Calculated properties

crystal	symmetry	case	functional	remark	result
HfTe2	No. 164	-	BEEF-vdW	-	density of electronic states g(E) within roughly 0.4 eV on either side of the Fermi level 0.272 states/eV per atom
InGeGaSe3	No. 42	-	HISS	-	density of electronic states g(E) within roughly 0.4 eV on either side of the Fermi level 0.253 states/eV per atom
VTaNbC3	P4mm	-	r2SCAN meta-GGA	-	density of electronic states g(E) within roughly 0.4 eV on either side of the Fermi level 0.435 states/eV per atom
ordered Mg2.5Cd0.5Pt2Au	No. 139	-	DFT-LDA	-	density of electronic states g(E) within roughly 0.4 eV on either side of the Fermi level 0.244 states/eV per atom
Zr2Ti4CuAgN2	No. 139	-	DFT (PBEsol)	-	density of electronic states g(E) within roughly 0.4 eV on either side of the Fermi level 0.782 states/eV per atom; arithmetic mean of the Voigt and Reuss shear moduli 90.35 GPa; E_Hill 230.8 GPa; highest Γ-point phonon frequency of the simulation cell 661.3 1/cm; Voigt-Reuss-Hill Poisson ratio ν_VRH 0.277; speed of sound (longitudinal, polycrystalline) 6.723 km s⁻¹
Al3BiSb2O6	No. 12	-	DFT (PBEsol)	-	density of electronic states g(E) within roughly 0.4 eV on either side of the Fermi level 0.146 states/eV per atom; highest Γ-point phonon frequency of the simulation cell 601.6 1/cm; enthalpy of mixing ΔH_mix from the C2/m end members AlBiO2 and AlSbO2 -0.275 meV per atom
SrMgPdSnGe	No. 20	-	r2SCAN meta-GGA	-	density of electronic states g(E) within roughly 0.4 eV on either side of the Fermi level 0.386 states/eV per atom; highest Γ-point phonon frequency of the simulation cell 286.1 1/cm; enthalpy of mixing ΔH_mix from the I-4m2 end members SrMgPdGe2 and SrMgPdSn2 4.346 meV per atom
Ti3Au2Pb	P4/mmm	-	r2SCAN meta-GGA	-	density of electronic states g(E) within roughly 0.4 eV on either side of the Fermi level 0.811 states/eV per atom; electron spin polarization in an energy window around EF 24.75 %; highest Γ-point phonon frequency of the simulation cell 227.0 1/cm; largest local magnetic moment (spin contribution) 1.152 μB
V2SnWS8	No. 25	-	r2SCAN meta-GGA	-	density of electronic states g(E) within roughly 0.4 eV on either side of the Fermi level 0.361 states/eV per atom; electron spin polarization in an energy window around EF 12.56 %; largest local magnetic moment (spin contribution) 1.207 μB
NbNiRhAl3	No. 139	-	r2SCAN meta-GGA	-	density of electronic states g(E) within roughly 0.4 eV on either side of the Fermi level 0.494 states/eV per atom; highest Γ-point phonon frequency of the simulation cell 364.9 1/cm; enthalpy of mixing ΔH_mix from the P4/mmm end members NbNi2Al3 and NbRh2Al3 32.93 meV per atom
BaZn	P4/mmm	-	MS2	-	density of electronic states g(E) within roughly 0.4 eV on either side of the Fermi level 0.824 states/eV per atom; energy relative to the CsCl-type phase -1.14 meV per atom
Sc6Co4NiPd	No. 139	-	HSE06 hybrid DFT	-	density of electronic states g(E) within roughly 0.4 eV on either side of the Fermi level 0.352 states/eV per atom; electron spin polarization in an energy window around EF 31.67 %; largest local magnetic moment (spin contribution) 1.522 μB; enthalpy of mixing ΔH_mix from the P4/mmm end members Sc3Co2Pd and Sc3Co2Ni 7.972 meV per atom
TaPt2S3Te2Se	No. 8	-	r2SCAN+D3(BJ)	-	density of electronic states g(E) within roughly 0.4 eV on either side of the Fermi level 0.385 states/eV per atom; highest Γ-point phonon frequency of the simulation cell 380.9 1/cm; enthalpy of mixing ΔH_mix from the Cm end members TaPt2S3Se3 and TaPt2S3Te3 -14.65 meV per atom
Hf2TiCoV4Ge4	No. 38	-	SCAN+rVV10	-	density of electronic states g(E) within roughly 0.4 eV on either side of the Fermi level 0.664 states/eV per atom
Ta5Mo	P4/mmm	-	r2SCAN meta-GGA	-	density of electronic states g(E) within roughly 0.4 eV on either side of the Fermi level 1.093 states/eV per atom; highest Γ-point phonon frequency of the simulation cell 219.0 1/cm
ordered K0.5Rb0.5F2	No. 65	-	vdW-DF3-opt2	doubtful: the average over energy may be far from the value at the Fermi level itself, and can even change the other way	density of electronic states g(E) within roughly 0.4 eV on either side of the Fermi level 0.884 states/eV per atom
Au3Zn2	No. 12	-	optB88-vdW	-	density of electronic states g(E) within roughly 0.4 eV on either side of the Fermi level 0.245 states/eV per atom
La4Rh4PbSi3	I4mm	-	DFT (PBEsol)	-	density of electronic states g(E) within roughly 0.4 eV on either side of the Fermi level 0.886 states/eV per atom; arithmetic mean of the Voigt and Reuss shear moduli 32.69 GPa; E_Hill 85.00 GPa; C11 170.9 GPa; C12 18.40 GPa; C13 49.48 GPa
ZnWSe4	No. 15	-	rVV10	-	density of electronic states g(E) within roughly 0.4 eV on either side of the Fermi level 0.291 states/eV per atom; arithmetic mean of the Voigt and Reuss shear moduli 8.75 GPa; E_Hill 24.00 GPa; Voigt-Reuss-Hill Poisson ratio ν_VRH 0.371
Ba2Ga3Si	P6/mmm	-1% biaxial strain in the (11-20) plane	r2SCAN meta-GGA	-	density of electronic states g(E) within roughly 0.4 eV on either side of the Fermi level 0.431 states/eV per atom; elastic strain energy 1.980 meV per atom; mean in-plane stress (negative in compression) -1.131 GPa
ordered Hf0.5Zr2.5N	No. 5	-	HSE12s	-	density of electronic states g(E) within roughly 0.4 eV on either side of the Fermi level 0.409 states/eV per atom; enthalpy of mixing ΔH_mix from the P6322 end members Hf3N and Zr3N -0.855 meV per atom
CuAl5	No. 12	-	r2SCAN meta-GGA	-	density of electronic states g(E) within roughly 0.4 eV on either side of the Fermi level 0.370 states/eV per atom; highest Γ-point phonon frequency of the simulation cell 349.7 1/cm
Sc2CuAg2	No. 139	-	HSE06 hybrid DFT	-	density of electronic states g(E) within roughly 0.4 eV on either side of the Fermi level 0.527 states/eV per atom; highest Γ-point phonon frequency of the simulation cell 231.2 1/cm
SrLaPd6Au4	No. 71	-	DFT (PBEsol)	-	density of electronic states g(E) within roughly 0.4 eV on either side of the Fermi level 0.499 states/eV per atom
HfTi2V6Mn3	No. 71	-2.4% (001) biaxial strain	DFT (PBEsol)	-	density of electronic states g(E) within roughly 0.4 eV on either side of the Fermi level 1.023 states/eV per atom; elastic strain energy 16.79 meV per atom; mean in-plane stress (negative in compression) -8.550 GPa
WHf3S8	No. 187	-	HSE06+D3(BJ)	-	density of electronic states g(E) within roughly 0.4 eV on either side of the Fermi level 0.144 states/eV per atom; arithmetic mean of the Voigt and Reuss shear moduli 29.72 GPa; E_Hill 75.88 GPa; C11 183.8 GPa; C12 67.26 GPa; C13 9.74 GPa
Pd3Au3Cu3In2Sn	No. 2	-	r2SCAN meta-GGA	-	density of electronic states g(E) within roughly 0.4 eV on either side of the Fermi level 0.366 states/eV per atom; enthalpy of mixing ΔH_mix from the Pmmm end members PdAuCuIn and PdAuCuSn 0.134 meV per atom
HfTi4Se10	P-3m1	-	N12	-	density of electronic states g(E) within roughly 0.4 eV on either side of the Fermi level 0.382 states/eV per atom
Ag3Cd2BiO6	No. 12	-3% (010) biaxial strain	AM05	-	density of electronic states g(E) within roughly 0.4 eV on either side of the Fermi level 0.215 states/eV per atom
Al3N2As	No. 156	in the Al3N2P lattice	HSE06 hybrid DFT	-	density of electronic states g(E) within roughly 0.4 eV on either side of the Fermi level 0.071 states/eV per atom
SrAg2PbGe	No. 5	-	HSE06 hybrid DFT	-	density of electronic states g(E) within roughly 0.4 eV on either side of the Fermi level 0.263 states/eV per atom
Sc3YAl8	No. 156	-	OFR2	-	density of electronic states g(E) within roughly 0.4 eV on either side of the Fermi level 0.578 states/eV per atom